Simulation summary

r2SCAN+rVV10 predicts that the reaction [C3H7O]* + HfCp(NMe2)3 → NMe2* + [C3H7O]Hf(C5H5)(NMe2)2 (HfCp(NMe2)3 = (cyclopentadienyl)tris(dimethylamido)hafnium) at a full inhibitor layer of isopropanol (bound by iPrOH → C3H7O* + ½ H2; 3.4 per nm²), less one molecule per cell, on clean (111) surface of copper (simulation cell cross-section 1.48 nm²) has a q_Bader of the reacting Cu atom at the transition state of 0.21 e, a q_Bader of the reacting O atom at the transition state of -1.19 e, a q_Bader of the reacting Hf atom at the transition state of 2.42 e and a q_Bader of the reacting N atom at the transition state of -1.10 e.